First-principles data

Ba4HgCdAs4 [No. 8] | r²SCAN | m_e* 0.18 m_e